According to DFT (r2SCAN), Sr(OH)Cl (No. 186) (remark: signs depend on the cell's orientation) has an electro-optic coefficient r33 of -2.80 pm/V, an electro-optic coefficient r13 of 0.46 pm/V and an electro-optic coefficient r51 of 0.21 pm/V. At the DFT (r2SCAN) level, Hf2TiPd4Sb4 (I-42m) (remark: signs depend on the cell's orientation) shows an electro-optic coefficient r41 of 1.17 pm/V and an electro-optic coefficient r63 of 1.12 pm/V. At the DFT (r2SCAN) level, DyNiBi (No. 216) (remark: signs depend on the cell's orientation) shows an electro-optic coefficient r41 of 7.69 pm/V. At the r2SCAN and r2SCAN+rVV10 level, 3R-WSe2 (remark: signs depend on the cell's orientation) shows an electro-optic coefficient r33 of 1.23 pm/V, an electro-optic coefficient r22 of 0.47 pm/V, an electro-optic coefficient r51 of 0.14 pm/V and an electro-optic coefficient r13 of 0.06 pm/V. At the DFT (r2SCAN) level, SrZn2WN4 (No. 121) (remark: signs depend on the cell's orientation) shows an electro-optic coefficient r63 of 4.66 pm/V and an electro-optic coefficient r41 of 2.74 pm/V. According to r2SCAN and r2SCAN+rVV10, BaAg2HfSe4 (No. 23) (remark: signs depend on the cell's orientation) has an electro-optic coefficient r52 of -5.30 pm/V, an electro-optic coefficient r41 of -4.59 pm/V and an electro-optic coefficient r63 of -4.47 pm/V. At the DFT (r2SCAN) level, MgTa2O6 (No. 150) (remark: signs depend on the cell's orientation) shows an electro-optic coefficient r41 of 0.81 pm/V and an electro-optic coefficient r11 of 0.80 pm/V. At the DFT (r2SCAN) level, RbAu(IO3)4 (No. 5) (remark: signs depend on the cell's orientation) shows an electro-optic coefficient r63 of 1.00 pm/V and an electro-optic coefficient r52 of 0.40 pm/V.